DFT results

When vanadium on the Ti site (site 1 of 2) in monoclinic C2OTi3 (C2/m) (substituted fraction x = 1/18) is calculated with GGA-PBEsol, the substitutional energy is 1.1 eV.
When the (1 1 0) facet of tetragonal Sc2RuNi intermetallic (P4/mmm) (6.7 Å thin film) is calculated with HSE, the work function Φ is 4.0 eV.